r²SCAN+rVV10 predicts that C2H6 on an otherwise clean Pt(111) surface (associative (non-dissociative) adsorption at 0.94 nm⁻²) has a sum of the net atomic Bader charges over the adsorbate of 0.02 e and an adsorption-induced work function change of -0.32 eV.